DFT results

| Crystal | System | Functional | Remark | ΔEB(Ga 2p) with respect to the pristine-film Ga average [eV] |
|---|---|---|---|---|
| amorphous InGaZnO₄ quenched at 3 K/ps | Ga atom (neighbours O at 1.81, 1.83 and 1.89 Å; H at 1.65 Å; nearest metal Zn at 3.04 Å; 1.65 Å from the defect) at an O vacancy holding one H (charge +1; as H on metal; the missing O was bonded to 2 In and 1 Ga; nearest metals Ga at 1.9 Å, In at 2.0 Å, In at 2.4 Å, Ga at 3.3 Å and Zn at 3.4 Å) | LAK ΔSCF on r2SCAN geometries | not checked against measurements; a learned potential made the glass; without the cell's charged background, about 0.2 eV higher per unit of positive charge | 0.26 |